DFT results

GGA-PBEsol gives antimony-doped Hf0.5Zr0.5O2 in the polar Pca2_1 phase, Sb on 6.25% of cation sites with compensating V_O on 1.56% of O sites (stress-free, one quasi-random Hf15Zr15Sb2O63 cell, single domain, axis 1 the long one and 3 along the polarization as counted from fluorite) (remark: not checked against measurements) a piezoelectric strain coefficient d33 of -2.0 pm/V, a piezoelectric strain coefficient d31 of -2.7 pm/V, a piezoelectric strain coefficient d32 of -2.5 pm/V, a piezoelectric strain coefficient d15 of -3.4 pm/V, a piezoelectric strain coefficient d24 of 8.4 pm/V and a d33,f piezo coefficient of a clamped thin film (c-axis direction) of -3.65 pm/V.

HSE gives wurtzite-type GaN with magnesium substituted on 8.33% and hafnium on 8.33% of the cation sites (stress-free, one quasi-random Ga40Mg4Hf4N48 cell, single domain) (remark: the same calculation in r2SCAN+rVV10 missed its lab check) a piezoelectric strain coefficient d33 of 5.3 pm/V, a piezoelectric strain coefficient d31 of -2.2 pm/V, a piezoelectric strain coefficient d15 of -3.1 pm/V and a d33,f piezo coefficient of a clamped thin film (c-axis direction) of 3.82 pm/V.

DFT-LDA predicts that wurtzite-type AlN with calcium substituted on 25% and silicon on 25% of the cation sites (stress-free, one quasi-random Al24Ca12Si12N48 cell, single domain) (remark: the same calculation in r2SCAN+rVV10 missed its lab check; functionals disagree widely) has a piezoelectric strain coefficient d33 of 8.8 pm/V and a d33,f piezo coefficient of a clamped thin film (c-axis direction) of 5.48 pm/V.

HSE predicts that wurtzite AlN with Be on 12.5% of the cation sites and compensating vacancies on 4.17% of the N sites (stress-free, one quasi-random Al42Be6N46 cell, single domain) (remark: the same calculation in r2SCAN+rVV10 missed its lab check) has a piezoelectric strain coefficient d33 of 5.6 pm/V, a piezoelectric strain coefficient d31 of -2.3 pm/V, a piezoelectric strain coefficient d15 of -2.5 pm/V and a d33,f piezo coefficient of a clamped thin film (c-axis direction) of 4.20 pm/V.

GGA-PBEsol gives scandium-doped Hf0.5Zr0.5O2 in the polar Pca2_1 phase, Sc on 6.25% of cation sites with compensating V_O on 1.56% of O sites (stress-free, one quasi-random Hf15Zr15Sc2O63 cell, single domain, axis 1 the long one and 3 along the polarization as counted from fluorite) (remark: not checked against measurements) a piezoelectric strain coefficient d33 of -1.9 pm/V, a piezoelectric strain coefficient d31 of -1.9 pm/V, a piezoelectric strain coefficient d32 of -2.4 pm/V, a piezoelectric strain coefficient d15 of -2.5 pm/V, a piezoelectric strain coefficient d24 of 8.8 pm/V and a d33,f piezo coefficient of a clamped thin film (c-axis direction) of -3.34 pm/V.

r²SCAN+rVV10 gives wurtzite-type ZnO with lithium substituted on 4.17% and gallium on 4.17% of the cation sites (stress-free, one quasi-random Zn44Li2Ga2O48 cell, single domain) (remark: this method missed its lab check) a piezoelectric strain coefficient d33 of 12.7 pm/V, a piezoelectric strain coefficient d31 of -6.3 pm/V, a piezoelectric strain coefficient d15 of -14.0 pm/V and a d33,f piezo coefficient of a clamped thin film (c-axis direction) of 6.19 pm/V.

GGA-PBEsol gives wurtzite Al0.67Sc0.33N with Zn on 18.8% of the cation sites and compensating vacancies on 6.25% of the N sites (stress-free, one quasi-random Al23Sc16Zn9N45 cell, single domain) (remark: the same calculation in r2SCAN+rVV10 missed its lab check) a piezoelectric strain coefficient d33 of 36.0 pm/V, a piezoelectric strain coefficient d31 of -12.3 pm/V, a piezoelectric strain coefficient d15 of -2.1 pm/V and a d33,f piezo coefficient of a clamped thin film (c-axis direction) of 17.15 pm/V.

HSE predicts that lutetium-doped wurtzite Ga0.75Sc0.25N (16.7% of cation sites) (stress-free, one quasi-random Ga28Sc12Lu8N48 cell, single domain) (remark: the same calculation in r2SCAN+rVV10 missed its lab check) has a piezoelectric strain coefficient d33 of 22.1 pm/V, a piezoelectric strain coefficient d31 of -8.2 pm/V, a piezoelectric strain coefficient d15 of -2.9 pm/V and a d33,f piezo coefficient of a clamped thin film (c-axis direction) of 11.50 pm/V.